DFT results

* amorphous SiO₂ film surface with an areal OH density of 4.1/nm², reaction O-H* + Ru(C6H6)(chd) → O-Ru(C6H6)(chd·H)* (Ru(C6H6)(chd) = (benzene)(1,3-cyclohexadiene)ruthenium) at a full inhibitor layer of acetic acid (bound by AcOH + OH* → C2H3O2* + H2O; 3.4 per nm²), 1.45 nm² supercell, gas pressure 10 Pa: transition-state theory on r²SCAN+rVV10 (remark: not checked against measurements; a spectator ligand has slipped on or left its metal; one patch of a glass that a learned potential made; the product can fall back, so it assumes a further step that takes 1 s; the slab has a lower form; with estimated vibrations) log10 of the net rate per site in s⁻¹ at 150 °C, for this reaction in the absence of competing ones -24.2, log10 of the net rate per site in s⁻¹ at 250 °C, for this reaction in the absence of competing ones -21.8, log10 of the net rate per site in s⁻¹ at 350 °C, for this reaction in the absence of competing ones -20.7
* SiH3N(C(CH3)(NCH3))(CH3) adsorbed on Si-terminated IrSi(011) (axes b < a < c): rev-vdW-DF2 (remark: this method missed its lab check; some starts fell apart, so it may be short-lived) adsorption energy E_ads (negative = bound) -1.75 eV, ΔEf [CH₄(g)/NH₃(g)/SiH₄(g)/H₂(g) reference] 2.52 eV
* cubic copper in Fm3̄m, substrate-free layer, 1.86 nm thick, parallel to the (111) plane, 9-monolayer film, J ∥ [101̄], 300 K: PBEsol on rescaled r²SCAN geometries (remark: not checked against measurements) ballistic conductance per unit width for a Fermi level shift of -0.2 eV 28.1 G₀/nm, ballistic conductance per unit width for a Fermi level shift of -0.1 eV 28.3 G₀/nm, ballistic conductance per unit width for a Fermi level shift of +0.1 eV 28.7 G₀/nm, ballistic conductance per unit width for a Fermi level shift of +0.2 eV 29.1 G₀/nm
* cubic aluminum in Fm3̄m, stretched along [100] with all other stress components relaxed to a constant 4 GPa hydrostatic pressure, stress and strain in excess of their hydrostatic values: PBEsol tensile Cauchy stress σ at a strain of 1% 0.92 GPa, tensile Cauchy stress σ at a strain of 2.5% 2.27 GPa, tensile Cauchy stress σ at a strain of 5% 4.38 GPa, tensile Cauchy stress σ at a strain of 7.5% 6.35 GPa, tensile Cauchy stress σ at a strain of 10% 8.19 GPa, tensile Cauchy stress σ at a strain of 12.5% 9.79 GPa